Simulation summary

r2SCAN+rVV10 predicts that the IrO2(110)-supported Co_2 cluster (bare support) (lowest form found, unreacted with the surface) (remark: this method missed its lab check; the thin slab distorts; the reference is hcp Co, though this method puts fcc lower) has an energy per atom relative to the bulk metal of 0.56 eV.